{"formula": "GaAlNAs(110)", "sg": "P222_1", "case": "3.6 Å film", "xc": "LDA", "electron affinity [eV]": 3.40}
{"formula": "NiZnAs", "sg": "F-43m", "case": "neutral v_As, 24-atom cell, from the pure elements", "xc": "HSE06", "remark": "doubtful: it includes the strain energy of another functional's geometry", "formation energy [eV]": 2.50}
{"formula": "Pt3Au2", "case": "(0001) film, about 12 Å thick ({111} on the underlying cubic axes), with Pd for the outermost Pt", "xc": "r2SCAN", "remark": "doubtful", "work function [eV]": 5.29}
{"formula": "Nb2CN(11-20)", "sg": "P3m1", "case": "4.6 Å film", "xc": "PBEsol", "work function [eV]": 3.96}
{"formula": "Ti6ZnBi", "sg": "Pm-3", "case": "Mg substituting for Bi, 1 in 4", "xc": "r2SCAN+SOC", "substitution energy [eV]": 1.38}
{"formula": "Ta2Pd3", "sg": "I4/mmm", "xc": "PBEsol", "volume [Å³ per atom]": 15.6}
{"formula": "Ga2GeTe(110)", "sg": "I-42d", "case": "12.6 Å film", "xc": "r2SCAN", "surface energy [J/m²]": 0.61}
{"formula": "silver aluminum selenide(101)", "sg": "P4_2/m", "case": "12.9 Å film", "xc": "HSEsol", "remark": "doubtful: it includes the strain energy of another functional's geometry", "surface energy [J/m²]": 0.35}
{"formula": "LaPdSi", "sg": "P63/mmc", "case": "(11-20) surface, 6.3 Å film", "xc": "PBEsol", "density of states within about 0.2 eV of the Fermi level [states/eV per atom]": 1.076}
{"formula": "PdCo7Si2Ge2", "sg": "Pm", "case": "neutral v_Co (site 5 of 7), 24-atom cell, from the pure elements", "xc": "HSE06", "remark": "doubtful: it includes the strain energy of another functional's geometry", "formation energy [eV]": 1.43}
{"formula": "Cu2CdSiS4", "sg": "Pmn2_1", "case": "Rh_Cu, 1 in 8", "xc": "SevenNet-0 (machine-learned potential)", "substitution energy [eV]": 0.56}
{"formula": "Na3AlF6", "sg": "P21/c", "xc": "HSE06", "calculated widest gap near the Fermi level [eV]": 9.171, "calculated gap between filled and empty levels [eV]": 9.171}
{"formula": "VW2GeSi5", "sg": "Fmm2", "case": "(100) surface, 9.0 Å film", "xc": "HSE06", "remark": "doubtful: it includes the strain energy of another functional's geometry", "surface energy [J/m²]": 2.46}
{"formula": "PtPd4Cu3", "sg": "Pmma", "case": "neutral Pt-on-Cu antisite (site 1 of 3), 32-atom cell", "xc": "r2SCAN+SOC", "density of states within about 0.4 eV of the Fermi level [states/eV per atom]": 0.869}
{"formula": "β′-molybdenum trioxide", "case": "Au_Mo (6-fold site), 1 in 8", "xc": "TASK", "net spin moment of the cell [μB]": 1, "largest spin moment on one atom [μB]": 0.817}
{"formula": "Al3AsSb2", "sg": "I-4m2", "xc": "PET-OMAD-S (machine-learned potential)", "bulk modulus [GPa]": 54}